DFT results

| Formula | Case | Functional | Remark | Result |
|---|---|---|---|---|
| amorphous Ga2O3 | O atom (bonded to 4 Ga; 2.53 Å from the defect) at an O vacancy (charge +2; the missing O was bonded to 3 Ga; nearest metals Ga at 1.4 Å, Ga at 2.0 Å, Ga at 2.3 Å, Ga at 2.7 Å and Ga at 3.3 Å) | DFT-r2SCAN | not checked against measurements; a learned potential made the glass; without the cell's charged background, about 0.2 eV higher per unit of positive charge; with the core hole its sign may differ | initial-state O 1s binding-energy shift (relative to its element's mean in the defect-free film) -0.04 eV; initial-state O 1s binding-energy shift (relative to the same atom without the defect) 0.07 eV |
| hydroxylated alpha-Al2O3 (0001) carrying 15.3 × 10¹⁴ bridging OH/cm² | band of the O-H stretch of hydrogen-bonded OH bonded to two Al (one mode per cell) at the reacting site after the step O-H* + RuCp2 → O-Ru(C5H5)* + CpH, simulation cell of 1.4 nm² | DFT-PBEsol | such values missed their lab check in r2SCAN+rVV10; the product may have lower forms | harmonic wavenumber 3556 cm-1 |
| amorphous Ga-Zn-O with Ga:Zn = 2:1 | hydroxyl's O at interstitial H (charge +1) | LAK with a full core hole on r²SCAN geometries | such values missed their lab check; a learned potential made the glass; some sites include a lasting rearrangement of the glass | shift of the onset of the O K-edge absorption (relative to the same atom without the defect, mean over the 12 sites where it's bonded to 2 Ga) 1.69 eV; shift of the onset of the O K-edge absorption (relative to the same atom without the defect, mean over the 10 sites where it's bonded to 1 Ga and 1 Zn) 1.62 eV; shift of the onset of the O K-edge absorption (relative to the same atom without the defect, mean over the 8 sites where it's bonded to 1 Ga and 2 Zn) 2.09 eV; shift of the centroid of the O K-edge absorption (relative to the same atom without the defect, mean over 32 sites) 0.90 eV; shift of the centroid of the O K-edge absorption (relative to the same atom without the defect, lowest of 32 sites) 0.39 eV; shift of the centroid of the O K-edge absorption (relative to the same atom without the defect, highest of 32 sites) 1.38 eV |
| amorphous Ta2O5 surface bearing 4.7 OH groups per nm² | reaction O-H* + O-Ti(OiPr)3* → (O)2Ti(OiPr)2* + iPrOH (later ligand exchange; following O-H* + Ti(OiPr)4 → O-Ti(OiPr)3* + iPrOH; the grafted Ti is bonded to two O and one OH of the surface), surface supercell of 1.27 nm² | HSE06-D3(BJ)//r²SCAN+rVV10 | not checked against measurements; one patch of a glass that a learned potential made; the initial surface has a lower form | reaction energy (to the separated products) 1.67 eV; reaction energy (to the separated products, at the best site found) 0.71 eV; reaction energy (to the adsorbed products, before desorption) -0.09 eV |
| single O vacancy in the near-interface region of an amorphous Al2O3/(-201)-oriented β-Ga2O3 structure | 0.7 Å from interface 2 on the amorphous Al2O3 side | HISS | one site in one model; a metastable level in HSE06; a lower structure may be missing; the same calculation in HSE06 missed its lab check | transition level above valence band of β-Ga2O3 (+2/+1) 4.67 eV |
| Ge (germanium) | Bi–As complex (BiGe–AsGe), at the experimental lattice parameters, charge state 0 | DFT-r2SCAN | such values missed their lab check; one k-point can split like atoms by about 0.3 eV | initial-state Ge 2p binding-energy shift from the perfect crystal (mean over 3 atoms 2.7 Å from the defect's centre) 0.10 eV; initial-state Ge 2p binding-energy shift from the perfect crystal (mean over 3 atoms 3.9 Å from the defect's centre) -0.06 eV; initial-state Ge 2p binding-energy shift from the perfect crystal (mean over 2 atoms 4.0 Å from the defect's centre) 0.07 eV; initial-state Ge 2p binding-energy shift from the perfect crystal (mean over 3 atoms 4.3 Å from the defect's centre) -0.09 eV; initial-state Ge 2p binding-energy shift from the perfect crystal (mean over 3 atoms 4.9 Å from the defect's centre) 0.01 eV; initial-state Ge 2p binding-energy shift from the perfect crystal (mean over 3 atoms 6.4 Å from the defect's centre) -0.13 eV |
| amorphous multicomponent oxide with In, Ga and Zn cations in a mole ratio of 1:3:6 | O atom (bonded to 2 In and 2 Zn; 2.47 Å from the defect) at an O vacancy holding two H (charge 0; as two H on metals; the missing O was bonded to 3 In and 1 Zn; nearest metals Zn at 2.3 Å, In at 2.3 Å, In at 2.4 Å, In at 2.5 Å and In at 3.0 Å) | DFT-r2SCAN | not checked against measurements; a learned potential made the glass; with the core hole its sign may differ | initial-state O 1s binding-energy shift (relative to its element's mean in the defect-free film) 0.17 eV; initial-state O 1s binding-energy shift (relative to the same atom without the defect) -0.27 eV |
| Si (elemental silicon) | Sb–Bi complex (SbSi–BiSi), M_tot = 1 μ_B at q = +1, M_tot = 0 μ_B at q = 0 | HISS | it has rearranged away from the named sites; the pair isn't bound at some charges; this method missed its lab check | transition level above valence band (+1/0) 1.14 eV; transition level below conduction band (+1/0) 0.28 eV |
| aqueous H2O2 + NH3 oxidation of the Ge–H bond of GeH3-H | 3 more explicit waters, c(etchant) = 1 mol/L, etchant preassembled, oxidation in one step | ωB97M-V/SMD//B3LYP-D4 | this method missed its lab check | Gibbs energy of the reactant complex relative to the separated reactants (25 °C) 24.3 kJ/mol; Gibbs energy of the product complex relative to the separated reactants (25 °C) -334.9 kJ/mol |
| reaction MoH2(EtCp)2* → MoH2(EtCp)* + (EtCp)* on Mo(110) precovered with 9.1 CO per nm² | A = 1.75 nm² | r²SCAN+rVV10//rev-vdW-DF2 | the same calculation in rev-vdW-DF2 missed its lab check on clean surfaces' barriers; an adsorbate's ring lies on the surface, and has nearly left its metal; an adsorbed state may be short-lived; the barrier may be far too high, as the path may not begin at the reactant's lowest pose; the barrier may be far too high, as the top wasn't joined to the reactant; no saddle, as the path falls straight to the products | energy of the proposed path's top above the adsorbed reactant 1.11 eV |
| the reaction SiFI* → SiI* + F* on Si/Ti-terminated C54-TiSi2(131) (axes a < b < c) | - | r²SCAN+rVV10//rev-vdW-DF2 | not checked against measurements | reaction energy (each species adsorbed separately) -0.51 eV |
| the first transition state in the aqueous cleavage of the Zr-O bond of ZrF3-OZr(OH)3 (a cluster model of ZrO2) by HF | 3 further explicit waters, etchant at 1 mol/L, a path on which the metal first binds the new group; at this point: Zr-F forms and H transfer | B3LYP-D4/C-PCM | - | Zr-O distance (bond to the leaving group) 1.948 Å; magnitude of the imaginary frequency 68 cm-1; angle between the forming bond and the bond to the leaving group 70 degrees |